Computed values

Task: estimate the DFT-PBE result for Si-site Sb (Sb_Si) in ordered Ge0.875Si0.125 (No. 38) (substituted fraction x = 1/4) (remark: doubtful: it includes the strain energy of another functional's geometry).
Answer: substitution energy 0.57 eV

Q: What does PET-MAD-S 1.6 (machine-learned potential) give for ordered PbGeSe0.5STe1.5 (No. 8)?
A: The heat of formation is -0.19 eV/atom.

Q: What does optB88-vdW give for a sheet of STeW (No. 6) (2-layer stack)?
A: The DOS within ~0.2 eV of E_F is 0.257 states/eV per atom.

Q: What does DFT-PBEsol give for CLi (No. 71)?
A: The orientationally averaged electronic relative permittivity ε_r,∞ is 3.419 and the direction-averaged n(0) is 1.849.

Task: estimate the DFT-PBE result for CoGeNiSi (No. 4).
Answer: heat of formation -0.32 eV/atom

Task: estimate the PET-OMat-S (machine-learned potential) result for the neutral La vacancy (V_La) in Al2LaO6Sc (No. 44) (40-atom cell, chemical potentials of the pure elements).
Answer: ΔE_f 12.09 eV

Task: estimate the WC result for a neutral Te-on-Se antisite defect (Te_Se) (site 1 of 4) in ordered W0.5Mo0.5SeTe (No. 156) (48-atom cell, chemical potentials of the pure elements) (remark: doubtful: it includes the strain energy of another functional's geometry).
Answer: ΔE_f 0.71 eV

Q: What does vdW-DF give for a (1 0 1) slab of B2Ir2Zn (No. 139) (film 11.6 angstroms in thickness) (remark: doubtful: it includes the strain energy of another functional's geometry)?
A: The surface formation energy is 2.11 J/m².

Task: estimate the LAK result for Fe6Ge2LiSi2 (No. 160).
Answer: DOS within ~0.4 eV of E_F 0.367 states/eV per atom, spin polarization near the Fermi level -13.86 % and max. atomic spin moment m_s 2.528 μ_B

Task: estimate the DFT (LDA) result for In3AlS6 (R3) (remark: doubtful: it includes the strain energy of another functional's geometry).
Answer: heat of formation -0.86 eV/atom

Task: estimate the HSEsol result for a (1 0 1) slab of Br4Pa (No. 141) (film 5.9 angstroms in thickness).
Answer: calculated electronic band gap 2.65 eV

Task: estimate the rev-vdW-DF2 result for a sheet of SeTeW (No. 186) (3-layer stack).
Answer: calculated electronic band gap 0.28 eV

Q: What does DFT-PBE give for hexagonal GeSb2Te4 (No. 166)?
A: The heat of formation is 0.01 eV/atom.
In the lab, it shows a formation enthalpy of -79.14 kJ/mol, or -0.1172 eV/atom (layered tetradymite-like, 298 K, silver-saturated, extrapolated from 455-505 K, EMF of galvanic cells).

Q: What does DFT-PBE give for N-site S (S_N) (next to 3 Hf and 3 Nb) in CrHfN3Nb (No. 156) (substituted fraction x = 1/12) (remark: doubtful: the cells may differ in a second way, such as a distortion that only some of them made, so their differences needn't come from the stated change)?
A: The DOS within ~0.4 eV of E_F is 0.348 states/eV per atom, the spin polarization near the Fermi level is -10.56 %, the net spin magnetization integrated over the cell is 8.509 μ_B and the max. atomic spin moment m_s is 2.162 μ_B.

Task: estimate the DFT (LDA) result for Ge-site In (In_Ge) (next to 6 Te) in Ge2SeSnTe2 (No. 156) (substituted fraction x = 1/8).
Answer: a 4.152 Å, lattice constant c 10.33 Å, average distance from the impurity site to the 6 nearest atoms 3.021 Å and atomic volume change ΔΩ/Ω_0 0.162 %

Q: What does PBE+D3(BJ) give for the neutral Mo vacancy (V_Mo) (next to 3 S and 3 Se) in ordered W0.5Mo0.5S0.25Se1.75 (No. 156) (periodic cell with 36 atoms) (remark: doubtful: the moment doesn't fit the electron count, so bands are partly filled on this k-mesh)?
A: The net spin magnetization integrated over the cell is 0.754 μ_B and the max. atomic spin moment m_s is 0.080 μ_B.

Task: estimate the vdW-DF-cx result for a (0001) slab of geikielite (MgO3Ti) (No. 148) (film 18.7 angstroms in thickness) (remark: doubtful: it includes the strain energy of another functional's geometry).
Answer: surface formation energy 2.14 J/m²

Task: estimate the DFT-PBEsol result for CdPbSe2 (No. 166).
Answer: volume 25.1 Å3/atom

Task: estimate the RPBE result for the (010) surface of orthorhombic NiGe (Pnma) (5.1 Å film).
Answer: surface formation energy 1.30 J/m²

Task: estimate the DFT-PBE result for a (1 0 0) slab of EuPd2Si2 (No. 139) (film 4.2 angstroms in thickness).
Answer: magnetic moment per atom 1.39 Bohr magnetons per atom

Q: What does MS2 give for O-site F (F_O) in O2Rh (No. 136) (x_F = 25%) (remark: doubtful: the average over energy may be far from the value at the Fermi level itself, and can even change the other way)?
A: The DOS within ~0.4 eV of E_F is 0.437 states/eV per atom.

Task: estimate the SevenNet-l3i5 (machine-learned potential) result for a neutral Mg-on-Ti antisite in inverse spinel Mg2TiO4 (Imma) (28-atom cell, from the pure elements).
Answer: ΔE_f 6.16 eV

Task: estimate the revPBE+D3(BJ) result for a (0 0 1) slab of CrB-type CaSi (film 3.9 angstroms in thickness).
Answer: work function Φ 2.62 eV

Task: estimate the GFN1-xTB (tight binding) result for CGe7 (No. 215).
Answer: volume 21.3 Å3/atom